Computed values

## ZnGeP2 (space group C2)
MACE-MPA-0 (machine-learned potential) results
elastic constant C44: 44.43 GPa
Poisson's ratio (Hill average): 0.303
longitudinal speed of sound in a polycrystal: 5.299 km/s
transverse speed of sound in a polycrystal: 2.818 km/s
elastic Debye temperature: 341.9 K
observed: ZnGeP2 (I-42d): Debye temperature 428 K (low-temperature limit, T to 0 K)

## BaOsCoO6 (space group P312)
PBEsol results
elastic constant C44: 33.68 GPa
largest spin moment on one atom: 0.431 μB
Poisson's ratio (Hill average): 0.328
longitudinal speed of sound in a polycrystal: 4.894 km/s
transverse speed of sound in a polycrystal: 2.476 km/s
elastic Debye temperature: 344.3 K